Calculated properties

r2SCAN+rVV10 gives tetragonal NiSi₃P₄ (102) with a cubic LiCl (100) overlayer a work of interfacial separation of 0.200 J/m2, a shortest interatomic distance across the interface of 2.90 Å and an interface dipole Δ of -0.0956 eV.